Task: estimate the r2SCAN result for Mg$_3$(SO$_4$)$_2$(SeO$_4$) [Pnma].
Answer: K$_0$ 71 GPa

Q: What does the study of a defect (r²SCAN, against HSE06's band edges) give for iron incorporated on the cobalt sublattice (Fe$_{\mathrm{Co}}$) in Ta$_4$Co$_5$Sb$_5$ [I$\bar{4}$]?
A: The mid-gap defect formation energy in the most favourable chemical-potential limit is 0.51 eV.